DFT results

With WC, we obtain for K2Ag3Br5 in C2/m a theoretical band gap Eg of 1.96 eV.

With PBEsol, we obtain for ScTaFeGe2 in C2/m, No. 12 a compression modulus of 164 GPa.